Simulation summary

HSE06 on r2SCAN geometries run on InGaZnO4 (amorphous, low density, 4.75 g/cm³), O vacancy (charge +1; the missing O was bonded to 1 In and 2 Ga; nearest metals In at 1.8 Å, Ga at 1.8 Å, Ga at 2.8 Å, Ga at 3.2 Å and Zn at 3.6 Å) (remark: not checked against measurements; a learned potential made the glass; this form is never the stable one in HSE06) finished: second-moment width √M_2 of the full In, Ga and H ESR hyperfine envelope = 161.8 mT, residual In, Ga and H hyperfine-induced ESR width without the dominant nucleus (SD of the full spectrum about its centre) = 54.7 mT, spin participation ratio (as a fraction of a cell of about 170 atoms) = 0.045